Calculated properties

crystal & symmetry & method & volume [Å³/atom] \\
\hline
SnBa2Te3 & P-3m1 & r2SCAN+rVV10 & 39.4 \\
TlLuF4 & Pmc21 & optB86b-vdW & 15.6 \\